First-principles data

We ran BEEF-vdW on monoclinic Fe2LaNi7Y2 in C2 (remark: doubtful: the average over energy may be far from the value at the Fermi level itself, and can even change the other way) and found that its near-Fermi-level density of states (DOS, window half-width ≈ 0.4 eV) is 0.903 states/eV per atom.
We ran DFT (r2SCAN) on tetragonal Co2Fe6NiPd3 in P4mm and found that its near-Fermi-level density of states (DOS, window half-width ≈ 0.4 eV) is 0.610 states/eV per atom, its near-EF spin polarization is -59.50 % and its maximum spin magnetic moment on a single atom is 3.174 μB.
When aluminum at the gallium position (Al(Ga)) in cubic Co7Ga in Fm-3m (1 in 4) is calculated with DFT (r2SCAN), the near-Fermi-level density of states (DOS, window half-width ≈ 0.4 eV) is 0.762 states/eV per atom, the near-EF spin polarization is -63.83 %, the net μ_spin per cell is 47.47 μB and the maximum spin magnetic moment on a single atom is 1.917 μB.
When lead at the magnesium position (Pb(Mg)) in orthorhombic CaIrMg2 in Cmcm (1 in 16) is calculated with DFT-PBEsol, the near-Fermi-level density of states (DOS, window half-width ≈ 0.4 eV) is 0.470 states/eV per atom.
We ran DFT-PBEsol on gallium at the boron position (Ga(B)) in tetragonal B4BaPt4 in I4/m (1 in 12) and found that its near-Fermi-level density of states (DOS, window half-width ≈ 0.4 eV) is 0.256 states/eV per atom.
We ran r²SCAN+D3(BJ)-ATM on a neutral O interstitial in Hf3Ta2NbC6 in P-1 (24-atom cell) and found that its near-Fermi-level density of states (DOS, window half-width ≈ 0.4 eV) is 0.246 states/eV per atom.
When niobium at the cobalt position (Nb(Co)) in CoO2Pt delafossite (1 in 7) is calculated with DFT (LDA) (remark: doubtful), the near-Fermi-level density of states (DOS, window half-width ≈ 0.4 eV) is 0.510 states/eV per atom.
When a neutral missing ruthenium atom (v(Ru)) (next to 2 Co, 4 Ge, 4 Ru and 4 Si) in orthorhombic Co3Ge2Ru3Si4 in Amm2 (36-atom cell) is calculated with hybrid DFT (HSE06), the near-Fermi-level density of states (DOS, window half-width ≈ 0.4 eV) is 0.218 states/eV per atom, the near-EF spin polarization is 26.75 %, the net μ_spin per cell is 9.553 μB and the maximum spin magnetic moment on a single atom is 1.427 μB.
When a neutral missing vanadium atom (Va(V)) (site 1 of 2) in tetragonal RhSi2V5 in P-4m2 (32-atom cell) is calculated with DFT (r2SCAN), the near-Fermi-level density of states (DOS, window half-width ≈ 0.4 eV) is 0.737 states/eV per atom.
We ran DFT (r2SCAN) on monoclinic Nb5Si6Ti5 in Cm and found that its near-Fermi-level density of states (DOS, window half-width ≈ 0.4 eV) is 0.731 states/eV per atom.
We ran mBEEF on a neutral Ba vacancy (next to 3 Ag) in Ba8AuAg3 in R-3m (24-atom cell) and found that its near-Fermi-level density of states (DOS, window half-width ≈ 0.4 eV) is 1.102 states/eV per atom.
We ran hybrid DFT (HSE06) on gold at the mercury position (Au(Hg)) in monoclinic Cu2GeHgSe2Te2 in C2 (1 in 4) and found that its near-Fermi-level density of states (DOS, window half-width ≈ 0.4 eV) is 0.232 states/eV per atom.
When molybdenum at the tungsten position (Mo(W)) in hexagonal Pt3W in P6_3/mmc (1 in 6) is calculated with r²SCAN+SOC, the near-Fermi-level density of states (DOS, window half-width ≈ 0.4 eV) is 0.611 states/eV per atom.
When monoclinic La2SSeTe4 in Pm is calculated with HSE06+D3(BJ), the near-Fermi-level density of states (DOS, window half-width ≈ 0.4 eV) is 0.158 states/eV per atom.
We ran r²SCAN+SOC on hafnium at the titanium position (Hf(Ti)) in cubic Cu4PtTi in F-43m (1 in 4) and found that its near-Fermi-level density of states (DOS, window half-width ≈ 0.4 eV) is 0.453 states/eV per atom.
We ran DFT-PBEsol on orthorhombic Al2Cu3Y in Cmmm and found that its near-Fermi-level density of states (DOS, window half-width ≈ 0.4 eV) is 0.398 states/eV per atom.
We ran HSE12 on hexagonal RhSi3U2 in P6/mmm and found that its near-Fermi-level density of states (DOS, window half-width ≈ 0.4 eV) is 0.326 states/eV per atom, its near-EF spin polarization is 14.17 % and its maximum spin magnetic moment on a single atom is 2.186 μB.
We ran mBEEF on a neutral Ag vacancy (site 3 of 3) in Ag5Al3 in C2/m (24-atom cell) and found that its near-Fermi-level density of states (DOS, window half-width ≈ 0.4 eV) is 0.260 states/eV per atom.
When monoclinic Br2Cl2Mo in C2/m is calculated with vdW-DF, the near-Fermi-level density of states (DOS, window half-width ≈ 0.4 eV) is 0.467 states/eV per atom, the near-EF spin polarization is 58.14 %, the maximum spin magnetic moment on a single atom is 0.768 μB and the formation energy referenced to the C2/m phases of MoBr4 and MoCl4 is -8.156 meV atom⁻¹.
We ran r²SCAN-L on orthorhombic B4Mo2NbV in Amm2 and found that its near-Fermi-level density of states (DOS, window half-width ≈ 0.4 eV) is 0.427 states/eV per atom.
When sulfur at the arsenic position (S(As)) in triclinic AsCdGePSn in P1 (1 in 7) is calculated with optPBE-vdW, the near-Fermi-level density of states (DOS, window half-width ≈ 0.4 eV) is 0.146 states/eV per atom.
When tetragonal Al5NiPt2Ru2 in P4/mmm is calculated with r²SCAN+SOC, the near-Fermi-level density of states (DOS, window half-width ≈ 0.4 eV) is 0.372 states/eV per atom.
We ran DFT (LDA) on orthorhombic Au2La2Ni3Pd2 in Fmm2 and found that its near-Fermi-level density of states (DOS, window half-width ≈ 0.4 eV) is 0.652 states/eV per atom.
When La substituting for Ba in Ba2N2At in P-1 (1 in 12) is calculated with DFT (r2SCAN), the near-Fermi-level density of states (DOS, window half-width ≈ 0.4 eV) is 0.359 states/eV per atom.
We ran r²SCAN+SOC on Pd substituting for Ir in Y5Ir2 in P-1 (1 in 8) and found that its near-Fermi-level density of states (DOS, window half-width ≈ 0.4 eV) is 0.946 states/eV per atom.
We ran DFT-PBEsol on fluorine at the oxygen position (F(O)) (6-fold site) in tetragonal BaNi2O7Sn2 in I4/mmm (1 in 14) (remark: not the ground state; doubtful: the moment doesn't fit the electron count, so bands are partly filled on this k-mesh) and found that its near-Fermi-level density of states (DOS, window half-width ≈ 0.4 eV) is 0.207 states/eV per atom, its near-EF spin polarization is -66.16 %, its net μ_spin per cell is 7.35 μB and its maximum spin magnetic moment on a single atom is 1.481 μB.
When a neutral missing platinum atom (v(Pt)) (4-fold site) in tetragonal Al4Ca2PdPt3 in P-4m2 (40-atom cell) is calculated with vdW-DF-cx, the near-Fermi-level density of states (DOS, window half-width ≈ 0.4 eV) is 0.470 states/eV per atom.
We ran rVV10 on orthorhombic Nb4SSe in Imma and found that its near-Fermi-level density of states (DOS, window half-width ≈ 0.4 eV) is 0.653 states/eV per atom, its Hill-averaged shear modulus GH is 43.48 GPa, its Young's modulus E in the Hill approximation is 109.8 GPa, its formation energy referenced to the P4/nmm phases of Nb2Se and Nb2S is 3.198 meV atom⁻¹ and its Poisson's ratio from the Hill-averaged bulk and shear moduli is 0.263.
We ran DFT (r2SCAN) on aluminum at the tin position (Al(Sn)) in orthorhombic SiSn in Pmna (1 in 16) and found that its near-Fermi-level density of states (DOS, window half-width ≈ 0.4 eV) is 0.088 states/eV per atom.
When iron at the manganese position (Fe(Mn)) in cubic AlCo2Mn in Fm-3m (1 in 8) is calculated with hybrid DFT (HSE06), the near-Fermi-level density of states (DOS, window half-width ≈ 0.4 eV) is 0.579 states/eV per atom, the near-EF spin polarization is -42.85 %, the net μ_spin per cell is 41.41 μB and the maximum spin magnetic moment on a single atom is 3.445 μB.
We ran DFT-PBEsol on a neutral Sb vacancy in Ba5SbP2 in Fmmm (32-atom cell) and found that its near-Fermi-level density of states (DOS, window half-width ≈ 0.4 eV) is 0.695 states/eV per atom.
When a neutral missing palladium atom (Va(Pd)) (site 5 of 5) in tetragonal CrPd14V in P4/mmm (32-atom cell) is calculated with DFT (r2SCAN), the near-Fermi-level density of states (DOS, window half-width ≈ 0.4 eV) is 1.152 states/eV per atom, the near-EF spin polarization is 30.71 % and the maximum spin magnetic moment on a single atom is 3.390 μB.